Computed values

SiH2Cl adsorbed on Ni/Si-terminated NiSi(111) precovered with 1.9 (Cp) per nm², 1.54 nm² cell by rev-vdW-DF2 => nearest-neighbour distance from adsorbate Si to surface Si 2.35 Å, longest intra-adsorbate Si-H bond length 1.50 Å, intramolecular Si–Cl bond length of the adsorbed species 2.11 Å
interstitial O in amorphous In-Ga-O with an In/Ga atomic ratio of 1/2, at a site where it rests at charge 0 as a peroxide ion, with O bonded to Ga at 1.90 Å, Ga at 2.05 Å, and O bonded to Ga at 1.97 Å, Ga at 2.01 Å, Fermi level at the conduction band minimum, against ½O2 by DD-PBE0 (remark: a learned potential made the glass; not checked against measurements, and a related check on crystals missed; one site in one model) => E<sub>f</sub> (q = -2) -2.35 eV
cesium in P6<sub>3</sub>/mmc by RPBE + Boltzmann transport with electron-phonon scattering => a-axis phonon-limited resistivity at 295 K 26.2 μΩ-cm, phonon-limited electrical resistivity along c at 295 K 25.0 μΩ-cm, electron-phonon resistivity ρ<sub>e</sub>-ph at 295 K (inverse of the orientationally averaged conductivity) 25.8 μΩ-cm, electron mean free path λ at 295 K, from the ρλ product and the phonon-limited resistivity 13.0 nm
vinyltrimethylsilane adsorbed on α-cristobalite SiO2(101) with 4.9 single silanols per nm², coverage 0.61 per nm², intact by rev-vdW-DF2//r2SCAN+rVV10 (remark: the same calculation in r2SCAN+rVV10 missed its lab check) => ΔE<sub>ads</sub> (negative means binding) -0.56 eV
polar orthorhombic (Pca21) ZrO<sub>2</sub> with Sc on 6.25% of the cation sites and compensating vacancies on 1.56% of the O sites, (111) film at -3% biaxial strain, one quasi-random Zr30Sc2O63 cell, uniform polarization reversal with the polar and spacer layers swapping roles by r2SCAN meta-GGA (remark: the same calculation in r2SCAN+rVV10 missed its lab check; real films switch at far lower fields) => ideal coercive field from the steepest point of the switching energy profile, forward 10.7 MV/cm, intrinsic coercive field from the maximum slope of the switching path, backward 8.2 MV/cm
Zn/Ni(111) (single adatom) by RPBE => d(ad–Ni), shortest, most stable site 2.46 Å, adatom height at the lowest-energy site, relative to the outermost atom of the clean surface 1.97 Å, Bader charge in the most favourable adsorption site 0.23 e, abs(m<sub>s</sub>) of the adatom from Hirshfeld partitioning, lowest-energy adsorption site 0.00 μB, E<sub>hcp</sub> − E<sub>fcc</sub> -0.008 eV
Cu<sub>4</sub>ScSn in F-43m, r2SCAN structure by PBEsol + Boltzmann transport with a constant relaxation time (remark: the same calculation in r2SCAN missed its lab check on Hall coefficients for a constant mean free path; the lattice has imaginary phonons at 295 K in one or more functionals) => ordinary Hall coefficient R<sub>0</sub> in the weak-field limit at 295 K (negative for electron-like carriers) -3.56 ×10⁻¹⁰ m³/C
a-InGaZnO<sub>4</sub> (cooling rate 270 K/ps), Zn atom (bonded to 4 O; to 5 O without the defect; 3.60 Å from the defect) at an O vacancy (charge +2; the missing O was bonded to 1 Ga and 2 Zn; nearest metals Zn at 2.2 Å, Zn at 2.4 Å, Ga at 2.5 Å, Ga at 2.7 Å and Ga at 2.7 Å) by LAK on r2SCAN geometries (remark: such values missed their lab check; a learned potential made the glass; includes a lasting rearrangement of the glass) => ⁶⁷Zn quadrupolar coupling constant C_Q -15.6 MHz
the gas-phase dissociative ionization e⁻ + Ge(SH)4 → Ge(SH)3 + SH⁺ + 2 e⁻ by ωB97M-V//ωB97X-D3(BJ) (remark: not checked against measurements) => thermodynamic threshold energy at 0 K 13.45 eV
pre-reaction complex of the gas-phase protolysis AlF<sub>3</sub> + HN(CH<sub>3</sub>)<sub>2</sub> → Al(N(CH<sub>3</sub>)<sub>2</sub>)F<sub>2</sub> + HF, singlet by ωB97X-D3(BJ) => length of the Al–F bond that is cleaved in the reaction 1.67 Å, MBO of the Al–F bond that breaks in the reaction 1.05, length of the H–N bond that is cleaved in the reaction 1.02 Å, MBO of the H–N bond that breaks in the reaction 0.94, separation of the aluminum and nitrogen atoms between which the reaction forms a bond 1.98 Å, Mayer bond order (MBO) of the Al–N bond created during the reaction 0.60
intermediate in the aqueous cleavage of the Si-O bond of SiH2(OH)-OSiH3 (a cluster model of hydrogen silsesquioxane) by H3PO4, 3 further explicit waters, etchant at 1 mol/L, associative path; at this point: adduct by B3LYP-D4/C-PCM => length of the Si–O bond to the leaving group 1.691 Å
SiO<sub>2</sub> layer on Si(001), Si dangling bond (backed by three Si, a model of the Pb1 centre) with added Cl near the interface, 0.7 Å into the Si from interface 2 by r2SCAN meta-GGA (remark: one site in one model; the site was built around H, so may be tight; a lower structure may be missing; not checked against measurements) => energy released on binding a free Cl atom, with the defect in charge state 0 both before and after 3.75 eV, energy gained on binding a free chlorine atom when the Fermi level lies at the valence band maximum of silicon 3.75 eV, binding energy referenced to a single Cl atom in vacuum (Fermi level midway between the Si VBM and CBM, positive for exothermic binding) 3.75 eV, energy required to remove Cl as a free atom with E<sub>F</sub> at the bottom of the Si conduction band 3.68 eV
aluminum nitride, Al vacancy, net spin 1 μB at charge -2 and 0 μB at charge -3, in a metastable form at charge -2 by HSE06 hybrid DFT (remark: the carrier changes its orbital on the way; such barriers missed their lab check, and real ones can be far lower) => classical electron capture barrier at charge -2 from the configuration coordinate diagram 1.13 eV, electron capture barrier from Marcus theory (initial charge state -2) 1.43 eV, Marcus barrier for valence-band hole capture by the -3 charge state 1.44 eV
Al in Fm-3m, Pt on Al's site at the coherent twin boundary on (111) by RPBE on rescaled r2SCAN geometries (VASP) (remark: not checked against measurements) => E<sub>seg</sub> at the site nearest the fault plane, negative for binding 0.001 eV, E<sub>seg</sub> at the most stable site near the fault, negative for binding -0.028 eV
gaseous Ir(EtCp)(CO)2, name: dicarbonyl(ethylcyclopentadienyl)iridium by ωB97X-D3(BJ) => Hirshfeld charge on Ir 0.05 e, EtCp ligand charge (Hirshfeld) 0.06 e, Hirshfeld charge on each CO ligand -0.05 e
gas-phase dissociative electron attachment e⁻ + nPrCOOH → CH3CH2CHC(O)OH⁻ + H, parent molecule: butyric acid by ωB97M-V//ωB97X-D3(BJ) (remark: not checked against measurements) => thermodynamic threshold energy at 0 K 2.38 eV
polar orthorhombic (Pca21) Hf0.75Zr0.25O2 with uncompensated vacancies on 3.12% of the O sites, stress-free, one quasi-random Hf24Zr8O62 cell, uniform polarization reversal with the polar and spacer layers swapping roles by DFT-LDA (remark: not checked against measurements; an electronic state is unsure) => E<sub>reversed</sub> − E<sub>initial</sub> (dopants fixed in place) 14.1 meV per formula unit
sapphire (alumina), C substitutional on Al by HSE06 hybrid DFT (remark: this charge state isn't settled) => distance between C and its nearest neighbor O in the +1 charge state 1.30 Å, Δr(C) from the lattice site, q = +1 0.83 Å, distance between C and its nearest neighbor O in the 0 charge state 1.40 Å, Δr(C) from the lattice site, q = 0 0.64 Å, distance between C and its nearest neighbor O in the -2 charge state 1.17 Å, Δr(C) from the lattice site, q = -2 1.72 Å
Ba-substituted perovskite SrTiO<sub>3</sub> (4 Ba on Sr sites per 8 formula units), one quasi-random cell, (001) film clamped to the lattice of LaNiO3, space group P42mc, pseudocubic axes a ≤ b by r2SCAN+rVV10 (remark: not checked against measurements; functionals give different forms of the perovskite cell; for one orientation of the dopants) => unit-cell edge length a 3.806 Å, lattice parameter b 3.806 Å, lattice parameter c 4.239 Å, V/Z 61.40 Å3, ⟨B–X–B⟩ angle (B = octahedral cation, X = bridging anion) 167.3 deg
reaction MoCpN(CO)* → MoN(CO)* + (Cp)* on Mo(110) by rev-vdW-DF2 (remark: this method puts whole depositions too far uphill) => reaction energy at infinite separation of the adsorbed species 0.40 eV
gallium nitride, Be substitutional on Ga adjacent to the H interstitial, charge 0, C3v symmetry by HSE06 at r2SCAN's lattice => hydrogen–nitrogen bond distance in the defect center 1.010 Å, d(H···N) from the defect H to the closest acceptor it faces 2.5 Å, interatomic distance d_Be–N from the defect Be, averaged over 3 adjacent N atoms 1.708 Å
thermal ALD cycle MoF<sub>5</sub> → purge → Si<sub>2</sub>Cl<sub>6</sub> → purge → H<sub>2</sub> → purge for MoSi<sub>2</sub> on Si-terminated MoSi<sub>2</sub>(112) of the tetragonal phase, doses: 10 Pa for 2 s then 100 Pa for 10 s then 100 Pa for 10 s, with 5 s purges by a mean-field microkinetic model on r2SCAN+rVV10//rev-vdW-DF2 (worse than guessing on published processes) (remark: this model missed its lab check; growth from the precursor alone may be false; saturation is unsure, as dense layers rebuild the surface; no growth of MoSi2; that may be false, as this functional puts deposition too far uphill; not yet steady; a gap in growth may be false, as a full layer can jam in the model) => net growth per cycle (GPC) of Mo at 300 °C -0.0062 atoms/nm², net growth per cycle (GPC) of Si at 300 °C -0.013 atoms/nm², net growth per cycle (GPC) of Mo at 400 °C 0.00 atoms/nm², net growth per cycle (GPC) of Si at 400 °C -0.0066 atoms/nm²
AlRe<sub>2</sub> in I4/mmm, Al vacancy by PBEsol + dilute-defect thermodynamics (remark: not checked against measurements) => low-T effective defect formation energy, E<sub>f</sub>^eff, for the on-stoichiometry crystal 2.95 eV
H⁻ production by DEA to gas-phase SiHClBrI with SiClBrI as the neutral fragment by B2GP-PLYP-D3(BJ)//ωB97X-D3(BJ) (remark: not checked against measurements) => thermodynamic threshold energy at 0 K 3.09 eV
interstitial Sb in amorphous Si<sub>3</sub>N<sub>4</sub>, charge +3, Fermi level at mid-gap, mean over cells' lowest sites by r2SCAN+rVV10 on r2SCAN geometries (remark: not checked against measurements; a learned potential made the glass; the guest binds to a flaw of the glass in some cells) => dissolution energy relative to bulk Sb 4.81 eV, dissolution energy with respect to a free Sb atom 2.02 eV
neutral C atom interacting with a neutral P atom in vacuum, lowest electronic state found, relative to the separate atoms by scalar-relativistic Hartree-Fock (remark: not checked against measurements) => interatomic potential energy U(r) at r = 0.3 Å 976.5 eV, interatomic potential energy U(r) at r = 0.35 Å 678.0 eV, interatomic potential energy U(r) at r = 0.4 Å 481.6 eV, interatomic potential energy U(r) at r = 0.45 Å 350.3 eV, interatomic potential energy U(r) at r = 0.5 Å 261.0 eV, interatomic potential energy U(r) at r = 0.6 Å 155.2 eV
Ir in Fm-3m, C-H pair (interstitial C and interstitial H), 108-site supercell, 4.08 Å apart, sharing 1 host neighbour, C beside 6 Ir, H beside 6 Ir by r2SCAN meta-GGA (remark: not checked against measurements) => E<sub>b</sub> (positive if bound) -0.119 eV
monoclinic hafnium oxide, Cd substitutional on Hf, charge -2, atom: Hf with 7 O at 1.95 to 2.30 Å, 3.9 Å from the defect by r2SCAN meta-GGA => ground-state q<sub>Bader</sub>(Hf) 2.62 e, change in Hf Bader charge relative to the perfect crystal -0.03 e
clean (100) surface of TiN, RuO4 adsorbed on a full inhibitor layer of benzotriazole (bound by benzotriazole → C6H4N3* + ½ H2; 5.0 per nm²), 1.78 nm² cell by transition-state theory on optB88-vdW//r2SCAN+rVV10 (remark: not checked against measurements; it binds more strongly between the inhibitors; the adsorbed precursor is ionized, so this holds only at about one per cell; with estimated vibrations) => k<sub>B</sub> T² d ln k<sub>des</sub>/dT for molecular desorption at 250 °C 0.71 eV, decadic logarithm of the molecular desorption rate constant in s⁻¹ at 150 °C 7.0, decadic logarithm of the molecular desorption rate constant in s⁻¹ at 250 °C 8.6, decadic logarithm of the molecular desorption rate constant in s⁻¹ at 350 °C 9.7
dissociation of adsorbed CHC into adsorbed C2 and H on Ru(10-11) by harmonic transition-state theory on RPBE//rev-vdW-DF2 => base-10 logarithm of the forward reaction rate constant in s⁻¹ at 200 °C -1.0, base-10 logarithm of the forward reaction rate constant in s⁻¹ at 300 °C 1.5, base-10 logarithm of the forward reaction rate constant in s⁻¹ at 400 °C 3.3, log₁₀(k_−1/s⁻¹), reverse step, per site with θ = 1 for each reacting adsorbate, T = 300 °C 4.9
(010) 180° domain wall in orthorhombic Pca21 Hf<sub>0.821</sub>Ti<sub>0.179</sub>O<sub>2</sub>, with the tetragonal pattern reversed and the polar layers in register, which is locally Pbca, one random arrangement of 168 sites by LDA on r2SCAN+rVV10 geometries (remark: not checked against measurements) => γ<sub>DW</sub> -21 mJ/m², mean barrier for the wall to move one step, held flat (with oxygen crossing the cation plane) 217 mJ/m²
Ba-substituted perovskite SrTiO<sub>3</sub> (1 Ba on Sr sites per 4 formula units), (001) film clamped to the lattice of SrRuO3, space group Pm, pseudocubic axes a ≤ b by DFT (PBEsol) (remark: not checked against measurements; for one orientation of the dopants; the cell is polar, so this may be a frozen ferroelectric's response; omits the quantum motion that keeps real SrTiO3 non-polar; includes local shifts around the defects) => ionic dipole moment per unit volume from formal charges 15.8 μC/cm²